DFT results

tetragonal Zr2SiSb3 (P-4m2, #115)
functional: r2SCAN
density: 7.18 g/cm³
energy above competing phases: 13 meV/atom
cohesive energy: 4.58 eV/atom
states at Fermi level: 0.27 per eV per atom

orthorhombic InNi2Sc2 (Cmmm, #65)
functional: r2SCAN
energy of formation: -0.54 eV per atom

(01-12) delafossite copper tantalum nitride surface (R-3m, #166)
functional: r2SCAN+rVV10
remark: the crystal distorts in a learned potential
semilocal electron affinity: 4.37 eV
semilocal ionisation energy: 5.08 eV

hexagonal Bi3Ga3Zr10 (P-62m, #189)
functional: r2SCAN
elongation of the equilibrium shape: 1
flatness of the equilibrium shape: 1.072
share of the equilibrium shape on its main form of face: 35 %
mean surface energy of the equilibrium shape: 1.47 J/m²
formation energy of a 5 nm particle: -0.275 eV per atom
sphericity of the equilibrium shape: 0.96